B1 InN was studied in LAK, where its Voigt–Reuss–Hill shear modulus equals 100.1 GPa, its Hill Young's modulus E_H equals 251.3 GPa, its C11 equals 267.5 GPa, its C12 equals 123.2 GPa and its C44 equals 124.6 GPa.

As measured, CsCl (Pm-3m) has a shear modulus of 10 GPa (cubic, 293 K, polycrystal average from single-crystal data), a Young's modulus of 25 GPa, a C11 of 36.44 GPa (single crystal, 298 K), a C12 of 8.82 GPa (CsCl type, single crystal, 298 K, adiabatic) and a C44 of 8.07 GPa (cubic, single crystal, 298 K). Within PBE, alpha-CsCl [Pm-3m] is found to have a Voigt–Reuss–Hill shear modulus of 9.46 GPa, a Hill Young's modulus E_H of 24.66 GPa, a C11 of 40.10 GPa, a C12 of 11.28 GPa and a C44 of 7.09 GPa.

trigonal Hg3SeTe2 [P3m1] was studied in PBEsol+D3 (remark: doubtful), where its Voigt–Reuss–Hill shear modulus equals 11.06 GPa, its Hill Young's modulus E_H equals 30.98 GPa, its C11 equals 71.88 GPa, its C33 equals 74.37 GPa, its C44 equals 9.84 GPa and its polycrystalline transverse sound velocity equals 1.167 km s⁻¹.

Within r²SCAN, tetragonal C3Si [P-4m2] is found to have a Voigt–Reuss–Hill shear modulus of 278.4 GPa, a Hill Young's modulus E_H of 631.9 GPa, a C11 of 666.6 GPa, a C12 of 19.16 GPa and a C13 of 134.5 GPa.

orthorhombic SnGeSeTe [Pmm2] was studied in LDA, where its Voigt–Reuss–Hill shear modulus equals 18.00 GPa, its Hill Young's modulus E_H equals 47.61 GPa, its Poisson's ratio ν_H in the Hill approximation equals 0.323, its polycrystalline longitudinal sound velocity equals 3.346 km s⁻¹, its polycrystalline transverse sound velocity equals 1.712 km s⁻¹ and its θ_D from the mean sound velocity equals 190.6 K.

Pb3SnSe4 [Cmmm] was studied in r²SCAN, where its Voigt–Reuss–Hill shear modulus equals 30.12 GPa, its Hill Young's modulus E_H equals 75.66 GPa, its Poisson's ratio ν_H in the Hill approximation equals 0.256, its polycrystalline longitudinal sound velocity equals 3.482 km s⁻¹ and its polycrystalline transverse sound velocity equals 1.994 km s⁻¹.

Mg2CdZn2O5 [R3m] was studied in SevenNet-0+D3(BJ) (machine-learned potential), where its Voigt–Reuss–Hill shear modulus equals 31.54 GPa, its Hill Young's modulus E_H equals 86.96 GPa, its C11 equals 172.7 GPa, its C12 equals 89.97 GPa, its C13 equals 84.61 GPa and its C33 equals 214.3 GPa.

hexagonal NbNaS2 [P63/mmc] was studied in PBE, where its Voigt–Reuss–Hill shear modulus equals 49.16 GPa, its Hill Young's modulus E_H equals 121.7 GPa, its C11 equals 161.6 GPa, its C12 equals 48.88 GPa and its C13 equals 35.55 GPa.

rhombohedral SnCs4GeCl12 [R-3m] was studied in PBEsol, where its Voigt–Reuss–Hill shear modulus equals 6.09 GPa, its Hill Young's modulus E_H equals 15.43 GPa, its C11 equals 20.00 GPa, its C12 equals 7.13 GPa and its C13 equals 6.20 GPa.

Within PBE, rock-salt LaAs [Fm-3m] is found to have a Voigt–Reuss–Hill shear modulus of 41.97 GPa, a Hill Young's modulus E_H of 104.0 GPa, a C11 of 154.3 GPa, a C12 of 22.64 GPa, a C44 of 30.81 GPa and a Poisson's ratio ν_H in the Hill approximation of 0.239.

Within PET-OMAD-S (machine-learned potential), tetragonal Cu2Li2SeTe [P4mm] is found to have a Voigt–Reuss–Hill shear modulus of 18.61 GPa, a Hill Young's modulus E_H of 49.12 GPa, a C11 of 106.1 GPa, a C12 of 8.34 GPa, a C13 of 29.69 GPa and a C33 of 64.86 GPa.

Within r²SCAN, trigonal GeSi3 [P3m1] is found to have a Voigt–Reuss–Hill shear modulus of 66.09 GPa, a Hill Young's modulus E_H of 159.7 GPa, a C11 of 190.8 GPa, a C12 of 48.61 GPa and a C13 of 31.21 GPa.

orthorhombic TaSbO5 [Amm2] was studied in MACE-MPA-0+D3(BJ) (machine-learned potential), where its Voigt–Reuss–Hill shear modulus equals 79.71 GPa, its Hill Young's modulus E_H equals 209.6 GPa, its Poisson's ratio ν_H in the Hill approximation equals 0.315, its polycrystalline longitudinal sound velocity equals 6.760 km s⁻¹, its polycrystalline transverse sound velocity equals 3.514 km s⁻¹ and its θ_D from the mean sound velocity equals 485.1 K.

Within PET-OMat-S (machine-learned potential), monoclinic NbHf [P21/m] is found to have a Voigt–Reuss–Hill shear modulus of 28.09 GPa, a Hill Young's modulus E_H of 78.02 GPa, a Poisson's ratio ν_H in the Hill approximation of 0.389, a polycrystalline longitudinal sound velocity of 3.720 km s⁻¹, a polycrystalline transverse sound velocity of 1.588 km s⁻¹ and a θ_D from the mean sound velocity of 196.1 K.

rhombohedral Hf4S7Se [R3m] was studied in PET-MAD-S 1.6 (machine-learned potential), where its Voigt–Reuss–Hill shear modulus equals 30.11 GPa, its Hill Young's modulus E_H equals 74.31 GPa, its C11 equals 89.14 GPa, its C12 equals 26.34 GPa, its C13 equals 22.34 GPa and its C33 equals 99.15 GPa.

Within MACE-MPA-0 (machine-learned potential), ScBi2AlO6 [R-3] is found to have a Voigt–Reuss–Hill shear modulus of 65.22 GPa, a Hill Young's modulus E_H of 160.6 GPa, a C11 of 216.8 GPa, a C12 of 76.10 GPa, a C13 of 30.23 GPa and a C33 of 197.0 GPa.

monoclinic Nb3TaO8 [P2/m] was studied in SevenNet-0 (machine-learned potential), where its Voigt–Reuss–Hill shear modulus equals 67.10 GPa, its Hill Young's modulus E_H equals 180.9 GPa, its Poisson's ratio ν_H in the Hill approximation equals 0.348, its polycrystalline longitudinal sound velocity equals 6.572 km s⁻¹, its polycrystalline transverse sound velocity equals 3.174 km s⁻¹ and its θ_D from the mean sound velocity equals 461.3 K.

orthorhombic Ga2PdY [Cmmm] was studied in PET-OMAD-S (machine-learned potential), where its Voigt–Reuss–Hill shear modulus equals 31.83 GPa and its Hill Young's modulus E_H equals 85.69 GPa.

Within PET-MAD-S 1.6 (machine-learned potential), tetragonal SnGeO4 [I41/a] is found to have a Voigt–Reuss–Hill shear modulus of 58.94 GPa, a Hill Young's modulus E_H of 161.0 GPa, a C11 of 397.3 GPa, a C12 of 183.2 GPa, a C13 of 127.7 GPa and a C33 of 225.8 GPa.

triclinic In2ScYN4 [P-1] was studied in SevenNet-l3i5 (machine-learned potential), where its Voigt–Reuss–Hill shear modulus equals 84.93 GPa, its Hill Young's modulus E_H equals 217.3 GPa, its highest Γ-point phonon frequency of the simulation cell equals 552.5 cm-1, its energy relative to the C2/m ordering equals 21.94 meV atom⁻¹, its Poisson's ratio ν_H in the Hill approximation equals 0.279 and its polycrystalline longitudinal sound velocity equals 6.465 km s⁻¹.

hexagonal NbNaO2 [P63/mmc] was studied in PBE, where its Voigt–Reuss–Hill shear modulus equals 86.88 GPa, its Hill Young's modulus E_H equals 216.9 GPa, its C11 equals 353.0 GPa, its C12 equals 104.5 GPa and its C13 equals 29.55 GPa.

Within PET-OMAD-S (machine-learned potential), cubic MgAu3 [Pm-3m] is found to have a Voigt–Reuss–Hill shear modulus of 29.85 GPa, a Hill Young's modulus E_H of 83.16 GPa, a C11 of 161.7 GPa, a C12 of 112.9 GPa, a C44 of 34.17 GPa and a Poisson's ratio ν_H in the Hill approximation of 0.393.

orthorhombic NiCo2Fe [Cmmm] was studied in EAM (force field), where its Voigt–Reuss–Hill shear modulus equals 56.78 GPa, its Hill Young's modulus E_H equals 152.6 GPa, its Poisson's ratio ν_H in the Hill approximation equals 0.343, its polycrystalline longitudinal sound velocity equals 5.249 km s⁻¹, its polycrystalline transverse sound velocity equals 2.563 km s⁻¹ and its θ_D from the mean sound velocity equals 383.5 K.

Within SevenNet-0+D3(BJ) (machine-learned potential), Hf2ZrSnS8 [I-42m] is found to have a Voigt–Reuss–Hill shear modulus of 11.18 GPa, a Hill Young's modulus E_H of 32.39 GPa, a C11 of 159.5 GPa, a C12 of 93.65 GPa, a C13 of 75.70 GPa and a C33 of 142.6 GPa.